{"formula": "freestanding (010)-oriented ZrO2 thin film 6 cation layers thick, cut from the ferroelectric orthorhombic Pca2_1 phase", "case": "polar axis c, 2×1 cell, bare, doped with 2 N for O and 1 O vacancy per 54 Å² cell, dopants in the outermost cation layer", "xc": "LDA on r²SCAN+rVV10 geometries", "remark": "the same calculation in r2SCAN+rVV10 missed its lab check; includes a rearrangement of a face with the dopants in the middle", "segregation energy (mid-slab reference, negative values favourable) [eV per N]": -0.125}
{"formula": "Ni2Al3", "sg": "P-3m1", "case": "Ta migration by the vacancy mechanism, on Ni's site, paired with a vacancy of Ni", "xc": "RPBE on r²SCAN geometries", "remark": "the same calculation in r2SCAN missed its lab check; may not be converged with the cell's size; an upper bound", "Q at fixed vacancy concentration [eV]": 0.82}
{"formula": "α-quartz SiO2(10-10) carrying 7.6 vicinal silanols per nm² of surface", "case": "reaction O-H* + SiH3(NiPr2) → O-SiH3* + HNiPr2 (first ligand exchange), cell cross-section 1.31 nm² parallel to the surface", "xc": "RPBE//r²SCAN+rVV10", "remark": "not checked against measurements", "adsorption energy before reaction, E(adsorbed) − E(separated) [eV]": 0.46, "energy of the separated products relative to the separated reactants [eV]": -0.47, "product-complex energy relative to the separated reactants (products adsorbed, not yet desorbed) [eV]": -0.10, "product desorption energy [eV]": -0.37}
{"formula": "parallel bilayer of GaSe-type AlS on GaS with its upper layer shifted 5/6 of the cell's long diagonal from AbbA AbbA stacking", "case": "sites lettered from the bottom, anions in capitals, strained to a common lattice, AbbA BccB is at 1/3", "xc": "r²SCAN+rVV10", "remark": "not checked against measurements", "relative stacking energy (AbbA BccB set to zero) [meV per unit cell]": 36.55, "d_int (distance between the layers' facing atomic planes) [Å]": 3.571, "ΔV (top vacuum − bottom vacuum) [mV]": 14.5}
{"formula": "free-standing (-111) slab of monoclinic (P21/c) Hf0.5Zr0.5O2 with 6 cation layers", "case": "Hf and Zr in alternate planes, with 2 H2O taken up on each face, doped with 1 Ge for Hf per 44 Å² cell, dopants in the middle layers", "xc": "PBEsol on r²SCAN+rVV10 geometries", "remark": "not checked against measurements", "energy of solution of germanium from rutile GeO2, forming monoclinic HfO2 [eV per Ge]": 1.008}
{"formula": "clean Si(001)-2×1, strained by −3.0% in its plane", "case": "neutral Pb atom on Si's site, 2.22 nm² cell", "xc": "r²SCAN+rVV10", "remark": "this method missed its lab check", "segregation energy from the ninth to the sixth atomic layer, negative if favourable [eV]": -0.04}
{"formula": "monoclinic HfO2", "case": "Co on the Hf site (CoHf), under the most favourable growth conditions for the dopant, Δμ_Co = -1.77 eV and Δμ_Hf = -9.21 eV relative to the elemental phases", "xc": "r²SCAN with HSE06 band edges", "remark": "an unsure finite-size correction; not checked against measurements", "formation energy (charge -5, Fermi level at VBM) [eV]": 23.89}
{"formula": "Si", "sg": "No. 194", "case": "2H diamond polytype", "xc": "r2SCAN meta-GGA", "lattice parameter a [Å]": 3.829, "lattice constant c [Å]": 6.337}
{"formula": "reaction Ru(tmm)(CO)3* → Ru(CH2C(CH)CH2)(CO)3* + H* on Ru(0001) precovered with 7.5 CO per nm²", "case": "1.59 nm² cell, tmm: trimethylenemethane", "xc": "harmonic transition-state theory on RPBE//rev-vdW-DF2", "remark": "may be too fast, as any rise to the separated fragments isn't counted", "base-10 logarithm of the reaction probability per incident gas molecule at 300 °C, if not blocked by the layer": -22.0}
{"formula": "amorphous Ga2O3 (a-Ga2O3)", "case": "O atom (bonded to 3 Ga; 2.99 Å from the defect) at an O vacancy (charge 0; the missing O was bonded to 3 Ga; nearest metals Ga at 1.4 Å, Ga at 1.8 Å, Ga at 2.2 Å, Ga at 2.8 Å and Ga at 3.0 Å)", "xc": "LAK on r²SCAN geometries", "remark": "such values missed their lab check; a learned potential made the glass", "¹⁷O quadrupole coupling constant (C_Q) [MHz]": 4.28}
{"formula": "HfN", "sg": "No. 225", "case": "antimony impurity atoms dissolved, rich limits from the elemental reference phases or the onset of spontaneous vacancy formation, neglecting secondary compound phases", "xc": "RPBE on r²SCAN geometries", "remark": "the same calculation in r2SCAN missed its lab check", "activation energy for Hf-vacancy-mediated diffusion at equilibrium under Hf-rich conditions, referenced to the most stable site [eV]": 4.57, "activation energy for N-vacancy-mediated diffusion at equilibrium under Hf-rich conditions, referenced to the most stable site [eV]": 2.83, "activation energy for Hf-vacancy-mediated diffusion at equilibrium under N-rich conditions, referenced to the most stable site [eV]": 3.80, "activation energy for N-vacancy-mediated diffusion at equilibrium under N-rich conditions, referenced to the most stable site [eV]": 5.13}
{"formula": "non-crystalline As2Se3", "case": "one Ar atom, lowest-energy site in one cell, centered 2.85 Å from the nearest atom of the pristine glass, shortest contact Ar–As 3.40 Å", "xc": "rev-vdW-DF2 on r²SCAN+rVV10 geometries", "remark": "not checked against measurements; a learned potential made the glass", "ΔE_sol (free gas → dissolved state, negative if exothermic) [eV]": -0.03}
{"formula": "grain boundary diffusion of B along the Σ3(111)[1-10] symmetric tilt boundary of fcc Ir", "xc": "r2SCAN meta-GGA", "remark": "this method missed its lab check", "diffusion activation energy along [1-10], including any defect formation [eV]": 1.75, "diffusion activation energy along [11-2], including any defect formation [eV]": 1.75, "change in diffusion activation energy from bulk to boundary (direction of lowest activation energy) [eV]": -0.65, "difference between grain-boundary and bulk activation energies plus segregation energy (lowest-barrier direction) [eV]": -0.62}
{"formula": "fivefold site on the (01-12) surface of GaF3", "case": "reaction Ga* + 3 F* + 3 CH3SH(g) → Ga vacancy + Ga(SCH3)3(g) + 3 HF(g) at a top Ga atom (originally bonded to 5 F), simulation cell with a 2.01 nm² cross-section parallel to the surface", "xc": "RPBE//r²SCAN+rVV10", "remark": "r2SCAN+rVV10 missed its lab check on which materials etch", "net reaction energy per atom removed [eV]": 1.99}
{"formula": "SiH2Cl2(ads) on β-Si3N4(10-10), surface termination 4.5 NH2/nm² + 4.5 NH/nm²", "case": "0.76 intact molecules per nm²", "xc": "ωB97M-V//r²SCAN+rVV10", "remark": "not checked against measurements", "adsorption energy (negative if bound) [eV]": -0.94}
{"formula": "AlN", "case": "Be on the Al site complexed with Hf on the Al site (BeAl–HfAl), charge -1, spin 1/2, about C1 symmetry, nucleus: Hf with 5 N at 2.00 to 2.74 Å, part of the defect and with the most spin", "xc": "HSE06 hybrid DFT", "remark": "hardly checked against measurements for such a metal; the orbital term is left out, and may be large; the isotropic part lacks core polarization", "A_iso(¹⁷⁷Hf) [MHz]": 90.5, "dipolar ¹⁷⁷Hf hyperfine coupling constant T (A∥ = a_iso + 2T) [MHz]": 19.4}
{"formula": "hydroxyl-covered (0001) face of alpha-Al2O3 bearing 15.3 bridged OH groups per square nanometre", "case": "N atom (bonded to 2 C and Al; accepting an H bond from O; one of 3 alike) of intact adsorbed Al(NMe2)3, adsorption density 0.73 nm⁻²", "xc": "r²SCAN ΔSCF on r²SCAN+rVV10 geometries", "remark": "its lab check passed, but had no case like this", "N 1s core ionization energy (relative to the vacuum level of the surface with no adsorbate, calibrated using one experimental peak) [eV]": 401.71}
{"formula": "interstitial H near the interfaces of the HfO2/SiO2 stack on Si(110)", "case": "1.2 Å into the Si from interface 1, the upper (110) face of Si against SiO2, bonded to 1 O at charge +1, bonded to 1 Si at charge -1", "xc": "HSE06 hybrid DFT", "remark": "one site in one model; a metastable level; its depth differs with its charge; this method missed its lab check", "+1/0 trap level above the silicon valence band edge [eV]": 0.92, "E_CBM(Si) − ε(+1/0) [eV]": 0.20, "ε(+1/0) − E_VBM, a-SiO2 [eV]": 4.46, "CTL (+1/0) depth below the a-SiO2 CBM [eV]": 3.01, "ε(+1/0) − E_VBM, a-HfO2 [eV]": 3.78, "CTL (+1/0) depth below the a-HfO2 CBM [eV]": 1.78}
{"formula": "reaction Al(N(CH3)3)* → Al* + N(CH3)3* on Al-terminated D023-ZrAl3(110)", "xc": "optB88-vdW//rev-vdW-DF2", "remark": "this method puts whole depositions too far uphill", "reaction energy with each species adsorbed separately [eV]": -0.35}
{"formula": "cubic BAs", "sg": "F-43m", "case": "Ti on B's site, charge -1, 2 unpaired electrons, Ti relaxed off the site, like an interstitial beside a vacancy, no free-carrier scattering, 1e20 defects/cm³", "xc": "PBEsol (partly with r²SCAN force constants) + T-matrix and Boltzmann transport", "remark": "the same calculation in r2SCAN missed its lab check on dopants that give free carriers; leaves out scattering by the defect's spin or reorientation; from a small supercell, whose images affect the defect strongly; sensitive to a small gap between the defect's levels", "κ_ph at T = 200 K [W/m·K]": 136, "κ_ph at T = 400 K [W/m·K]": 73.3, "κ_ph at T = 600 K [W/m·K]": 55.6}
{"formula": "GaN", "case": "Fe on the Ga site complexed with Be at an interstitial site (Fe(Ga)–Be(i)), lowest-energy structure taken separately for each charge", "xc": "HSE06 hybrid DFT", "remark": "not checked against measurements", "CTL (+2/+1) referenced to the valence band edge, cell volume changed hydrostatically by -1.5% [eV]": 1.178, "CTL (+2/+1) referenced to the valence band edge, cell volume changed hydrostatically by +1.5% [eV]": 1.200, "(+2/+1) charge transition level above the VBM at -2% biaxial strain in the (001) plane [eV]": 1.048, "(+2/+1) charge transition level above the VBM at +2% biaxial strain in the (001) plane [eV]": 1.180, "(+2/+1) charge transition level above the VBM at -1% strain under uniaxial stress along [100], most favorable defect orientation [eV]": 1.135, "(+2/+1) charge transition level above the VBM at +1% strain under uniaxial stress along [100], most favorable defect orientation [eV]": 1.178}
{"formula": "gaseous Li(dmae)", "case": "name: (2-dimethylaminoethoxo)lithium", "xc": "G0W0@ωB97X-D3(BJ)//ωB97X-D3(BJ)", "binding energy of occupied level 1, counted from the highest, with levels of like energy grouped [eV]": 7.8}
{"formula": "amorphous 1:3:2 indium-gallium-zinc oxide", "case": "O atom (bonded to 1 Ga and 2 Zn; 2.89 Å from the defect) at interstitial H (charge +1; as a hydroxyl; nearest metals Zn at 2.3 Å, Ga at 2.3 Å, Zn at 2.8 Å, Ga at 2.9 Å and Ga at 3.0 Å)", "xc": "HSE06 on r²SCAN geometries", "remark": "such values missed their lab check; a learned potential made the glass; includes a lasting rearrangement of the glass", "¹⁷O quadrupole coupling constant (C_Q) [MHz]": -2.81}
{"formula": "bare Al(111)", "case": "ordered monolayer of the alkyne C6H10 (R-C≡CH → RCC* + ½ H2, R = butyl), 3.63 molecules per nm², 1 per cell", "xc": "optB88-vdW on rev-vdW-DF2 geometries", "remark": "this kind of calculation missed its lab check; such changes were mostly too negative; noisy by about 0.05 eV; a thicker slab binds a little more weakly", "work-function modification Δϕ due to the coating [eV]": -1.07}